Calculated properties

Compound	Space group	Case	Theory	Cell volume per atom [Å³/atom]
PbSnBi<sub>2</sub>	R3m	at 4 gigapascals	PET-OMat-S (machine-learned potential)	31